Compound; Space group; Case; Method; Remark; Result
hydroxyl-covered monoclinic HfO2(001) with a bridging OH density of 7.6 × 10¹⁴ cm⁻²; -; O atom (bonded to C, and to Hf of the surface) of intact adsorbed HCOOH, surface coverage 0.95 nm⁻²; PBEsol ΔSCF on r²SCAN+rVV10 geometries; "not checked against measurements; at best metastable, as a reacted form is lower"; O 1s XPS chemical shift referenced to the O atom bonded to C in the free HCOOH molecule -0.76 eV
amorphous InGaZnO_x (In/Ga/Zn molar ratio 2/1/3); -; "O atom (neighbours Zn at 2.04 Å (which has 4 O), In at 2.19 Å (5 O), In at 2.22 Å (5 O), Zn at 2.27 Å (4 O); 3.88 Å from the defect) at interstitial H (charge -1; as H on metal; nearest metals In at 1.9 Å, In at 2.0 Å, In at 3.0 Å, Zn at 3.5 Å and Zn at 3.6 Å)"; HSE06 ΔSCF on r²SCAN geometries; "not checked against measurements; a learned potential made the glass; usually not the lowest form at this charge; includes a lasting rearrangement of the glass; without the cell's charged background, about 0.2 eV higher per unit of positive charge"; XPS chemical shift ΔEb of the O 1s level relative to its mean in the defect-free film 0.19 eV
hexagonal La2O3; #164; (Si_La–Sr_La) defect complex, charge 0, atom: O with 1 Si at 1.65 Å, 2 La at 2.62 to 2.63 Å and 1 Sr at 2.90 Å, 1.6 Å from the defect; r²SCAN ΔSCF; such values missed their lab check; "O 1s BE shift referenced to the same crystallographic site in the pristine host 1.02 eV; O 1s XPS chemical shift vs. the mean of all oxygen sites in the defect-free crystal 1.15 eV; O 1s BE shift due to initial-state effects, relative to the same lattice site in the pristine bulk 0.38 eV; screening contribution to the O 1s binding-energy shift with respect to the corresponding site in the pristine crystal 0.64 eV"
amorphous In-Zn oxide (In:Zn = 2:1); -; "O atom (neighbours Zn at 1.98 Å (which has 4 O), In at 2.09 Å (4 O), In at 2.18 Å (6 O), In at 2.23 Å (6 O); 3.18 Å from the defect) at an O vacancy holding one H (charge +1; as H on metal; the missing O was bonded to 3 In and 1 Zn; nearest metals In at 2.1 Å, Zn at 2.4 Å, In at 2.6 Å, In at 2.7 Å and In at 3.0 Å)"; r²SCAN ΔSCF; "not checked against measurements; a learned potential made the glass; includes a lasting rearrangement of the glass; without the cell's charged background, about 0.2 eV higher per unit of positive charge"; XPS chemical shift ΔEb of the O 1s level relative to its mean in the defect-free film 0.54 eV
ZrSiO4; #141; (Al_Si–P_Si) defect complex, charge 0, atom: O with 1 P at 1.54 Å and 2 Zr at 2.22 to 2.37 Å, 1.5 Å from the defect; HSE06 ΔSCF on r²SCAN geometries; such values missed their lab check; O 1s core-level binding energy shift from the defect-free crystal 1.13 eV
α-cristobalite SiO2(101) with 4.9 single silanols per nm²; -; "O atom (in C8H24N4O3Ta; bonded to 2 O) of the adsorbed product of the step O-Ta(NMe2)4* + O3 → O-Ta(NMe2)3(NMeCH2-OOOH)* (earlier: Ta(NMe2)5 binds at O-H and loses NMe2 as HNMe2), coverage 0.61 per nm²"; HSE06 ΔSCF on r²SCAN+rVV10 geometries; "not checked against measurements; the product may have lower forms; less sure, as electrons probably drifted into a level that the hole pulls down"; O 1s binding energy shift referenced to O bonded to 2 O in the free O3 molecule -7.32 eV
amorphous Ga-Zn-O with Ga:Zn = 1:1; -; "O atom (neighbours Ga at 1.82 Å (which has 4 O), Ga at 1.86 Å (4 O), Zn at 1.93 Å (3 O); 2.8 Å from the defect) at an O vacancy holding one H (charge +1; as H on metal; the missing O was bonded to 2 Ga and 1 Zn; nearest metals Ga at 1.8 Å, Zn at 2.0 Å, Ga at 3.1 Å, Ga at 3.5 Å and Zn at 3.6 Å)"; r²SCAN ΔSCF; "not checked against measurements; a learned potential made the glass; without the cell's charged background, about 0.2 eV higher per unit of positive charge"; XPS chemical shift ΔEb of the O 1s level relative to its mean in the defect-free film 0.42 eV
amorphous Ga-Zn-O with Ga:Zn = 2:1; -; "O atom (of a hydroxyl; neighbours Ga at 1.88 Å (which has 5 O), Zn at 2.09 Å (5 O); H at 0.966 Å; 0.97 Å from the defect) at interstitial H (charge -1; as a hydroxyl; nearest metals Ga at 2.4 Å, Zn at 2.7 Å, Ga at 2.7 Å, Ga at 3.0 Å and Zn at 3.1 Å)"; r²SCAN ΔSCF; "a learned potential made the glass; metals trap two of the electrons; without the cell's charged background, about 0.2 eV higher per unit of positive charge"; XPS chemical shift ΔEb of the O 1s level relative to its mean in the defect-free film 0.70 eV
rutile GeO2; -; Cd_Ge defect, charge -2, atom: O with 2 Ge at 1.79 to 1.80 Å and 1 Cd at 2.14 Å, 2.1 Å from the defect; HSE06 ΔSCF on r²SCAN geometries; such values missed their lab check; O 1s core-level binding energy shift from the defect-free crystal -1.70 eV
amorphous In-Ga-O with In:Ga = 1:5; -; O atom (neighbours Ga at 1.86 Å (which has 5 O), Ga at 1.89 Å (5 O), In at 2.11 Å (6 O)), quenched structure 4, no defects; LAK ΔSCF on r²SCAN geometries; "not checked against measurements; a learned potential made the glass"; XPS chemical shift ΔEb of the O 1s level relative to its mean in the defect-free film -0.58 eV
(010) β-Ga2O3 hydroxylated to 5.8 bridging and 5.8 terminal OH/nm²; -; "O atom (in C4H10GaO3; bonded to C and O) of the adsorbed product of the step O-GaEt2* + O3 → O-GaEt(CH2CH2-OOOH)* (earlier: GaEt3 binds at O-H and loses Et as C2H6), surface coverage 0.73 nm⁻²"; PBEsol ΔSCF on r²SCAN+rVV10 geometries; "not checked against measurements; the product may have lower forms; less sure, as electrons probably drifted into a level that the hole pulls down"; O 1s binding energy shift relative to O bonded to O in gas-phase O3 -3.24 eV
amorphous InGaZnO_x (In/Ga/Zn molar ratio 1/1/2); -; "O atom (of those within 4 Å) whose 1s level changes most at an O vacancy holding one H (charge -1; with two electrons trapped on metals)"; LAK ΔSCF on r²SCAN geometries; "not checked against measurements; a learned potential made the glass; without the cell's charged background, about 0.2 eV higher per unit of positive charge; most sites may ionize in a larger cell; some sites include a lasting rearrangement of the glass; most sites are probably less stable than at charge +1"; "O 1s core-level binding energy shift relative to the O average in the defect-free film, averaged over the 3 sites bonded to 1 In and 3 Zn -0.43 eV; O 1s ⟨ΔEb⟩ over the 4 sites with bonds to 3 Zn (zero at the mean O binding energy of the film without defects) -1.11 eV"
amorphous Ga-Zn-O with Ga:Zn = 5:1; -; "O atom (of a hydroxyl; neighbours Ga at 1.89 Å (which has 4 O), Ga at 1.90 Å (4 O); H at 0.991 Å; 0.99 Å from the defect) at interstitial H (charge +1; as a hydroxyl; nearest metals Ga at 2.4 Å, Ga at 2.5 Å, Ga at 2.7 Å, Ga at 3.1 Å and Ga at 3.4 Å)"; r²SCAN ΔSCF; "a learned potential made the glass; includes a lasting rearrangement of the glass; without the cell's charged background, about 0.2 eV higher per unit of positive charge"; XPS chemical shift ΔEb of the O 1s level relative to its mean in the defect-free film 1.87 eV
amorphous layers of HfO2 and SiO2 between TiN(001) contacts with 1.7 × 10¹⁴ cm⁻² of additional oxygen; -; "O atom (bonded to 3 Hf at 2.07 to 2.45 Å and 1 Ti at 2.10 Å; 3.3 Å from the defect's centre; 2.0 Å into the amorphous HfO2 from the electrode's outer plane) at interstitial H (4.0 Å into the amorphous HfO2 from the electrode's outer plane) in a stack"; LAK ΔSCF on r²SCAN geometries; "atoms' shifts narrowly missed their lab check; one small model of the interface; the stack has a lower, rebuilt form; includes a wider rearrangement of the stack"; defect-induced shift in the O 1s binding energy of the same atom -0.35 eV
HfO2/SiO2 bilayer on (001) silicon; -; "O atom (bonded to 1 Si at 1.57 Å and 1 Hf at 1.99 Å with an angle of 127°; 2.5 Å from the defect's centre; 0.3 Å into the amorphous HfO2 from the SiO2/HfO2 interface nearest the channel's upper face) at an O vacancy (charge 0; 2.7 Å into the amorphous HfO2 from the SiO2/HfO2 interface nearest the channel's upper face) in a stack"; r²SCAN ΔSCF on HSE06 geometries; "atoms' shifts narrowly missed their lab check; one small model of the interface; includes this model's interface dipole"; shift in the oxygen 1s binding energy from its average in the interior of the amorphous SiO2 on the channel's upper face in the structure without the defect -1.57 eV
amorphous In2O3 with an amorphous HfO2 overlayer; -; "O atom (bonded to 1 H at 1.03 Å and 3 In at 2.15 to 2.22 Å; bonded to the added H; 5.0 Å into the amorphous In2O3 from the interface) at N on O's site with added H (charge +6; 4.6 Å into the amorphous In2O3 from the interface) in a stack"; PBEsol ΔSCF on HSE06 geometries; "atoms' shifts narrowly missed their lab check; one small model of the interface; includes a wider rearrangement of the stack; an unsure alignment; atoms move off their sites"; "defect-induced shift in the O 1s binding energy of the same atom 1.49 eV; initial-state component of the O 1s CLS vs. the same atom in the defect-free cell 0.97 eV; screening part of the defect-induced O 1s core-level shift (same atom, with vs. without the defect) 0.52 eV"